Compound  Case  Method  Remark  Result
interstitial oxygen impurity just beneath the (111) face of aluminum  areal oxygen concentration 2.0 nm⁻², lowest-energy configuration with the atom in the first 2.15 Å below the surface  rev-vdW-DF2  this method missed its lab check on pure metals  E<sub>abs</sub>(O) relative to gas-phase H<sub>2</sub>O minus H<sub>2</sub> (negative = energetically favorable) -1.42 eV; energy relative to the adsorbed state O* 0.63 eV
CH(a) → C(a) + H(a) over the Al/Ni-terminated NiAl(110) facet  -  harmonic transition-state theory on rev-vdW-DF2  this method missed its lab check on barriers  200 °C forward rate constant, log10(k/s⁻¹) 2.3; 300 °C forward rate constant, log10(k/s⁻¹) 4.2; 400 °C forward rate constant, log10(k/s⁻¹) 5.6; 300 °C reverse rate constant per site at unit coverages, log10(k/s⁻¹) 5.8
an isolated pair of neutral P and Xe atoms  lowest electronic state found, spin-unrestricted  scalar-relativistic r2SCAN  -  total spin squared ⟨S²⟩ at an interatomic distance of 0.6 Å 3.76; total spin squared ⟨S²⟩ at an interatomic distance of 0.7 Å 3.76; total spin squared ⟨S²⟩ at an interatomic distance of 0.8 Å 3.76; total spin squared ⟨S²⟩ at an interatomic distance of 0.9 Å 3.76; total spin squared ⟨S²⟩ at an interatomic distance of 1 Å 0.77; total spin squared ⟨S²⟩ at an interatomic distance of 1.1 Å 0.76
clean Mo(110)  surface Mo atom (bonded to 10 Mo, and to O and N of the adsorbate; 0.1 Å above the adsorbate-free surface's top heavy atom) beside reacted N2O (split into N2 (on Mo) and O (on Mo)), 0.89 nm⁻² coverage  r2SCAN ΔSCF on r2SCAN+rVV10 geometries  other products may be lower  binding energy E<sub>b</sub> of the molybdenum 3d5/2 level with respect to the Fermi energy after calibration to one experimental line 228.29 eV; XPS chemical shift of Mo 3d5/2 from the substrate component 0.39 eV; Mo 3d5/2 CLS in the initial-state approximation, relative to the substrate peak 0.58 eV; screening component of the substrate-referenced molybdenum 3d5/2 binding-energy shift -0.19 eV